Calculated properties

tetragonal LaYO2F2 (P4mm) / WC (remark: doubtful: it includes the strain energy of another functional's geometry) / YOF–LaOF mixing energy (P4/nmm endmembers as reference) 25.75 meV/atom